Computed values

CdI2-type nickel dioxide, uniaxial [1-100] strain of +1.6% by HSE06+D3 (remark: doubtful) => electron effective mass 0.85 mₑ